First-principles data

Within PBE, gamma-yttrium disilicate is found to have a shortest distance from Y to another atom of 2.256 Å.
Within PBE, monoclinic yttrium oxide (space group P2$_1$/m) is found to have a shortest distance from Y to another atom of 2.203 Å.